First-principles data

Formula  Symmetry  Method  Softest optical mode frequency at q = 0 (negative if unstable) [1/cm]  Lattice thermal conductivity (κ_xx + κ_yy + κ_zz)/3 at 300 K [W/mK]  300 K lattice thermal conductivity (LTC) transverse to the c axis [W/mK]  Orientation-averaged phonon thermal conductivity at 300 K for isotopically pure material [W/mK]
MgCd₄Te₅  I4̄, tetragonal  r2SCAN  41.64  4.615  4.766  4.676